DFT results

[LAK on r²SCAN geometries] low-density a-InGaZnO₄ (ρ = 5.53 g/cm³), O atom (bonded to 1 In, 1 Ga and 2 Zn; 3.21 Å from the defect) at an O vacancy holding one H (charge +1; as H on metal; the missing O was bonded to 2 In and 1 Ga; nearest metals In at 2.0 Å, In at 2.2 Å, Ga at 2.9 Å, Ga at 3.1 Å and Zn at 3.2 Å) (remark: such values missed their lab check; a learned potential made the glass): ¹⁷O NMR quadrupolar coupling parameter C_Q = -2.47 MHz
[r2SCAN] amorphous multicomponent oxide with In, Ga and Zn cations in a mole ratio of 4:2:3, O atom (bonded to 2 In and 2 Ga; 3.72 Å from the defect) at interstitial H (charge +1; as a hydroxyl; nearest metals Zn at 2.3 Å, Zn at 2.4 Å, Zn at 2.4 Å, In at 2.5 Å and Ga at 3.0 Å) (remark: such values missed their lab check; a learned potential made the glass): ¹⁷O NMR quadrupolar coupling parameter C_Q = 3.47 MHz, asymmetry parameter of the nuclear quadrupole interaction = 0.34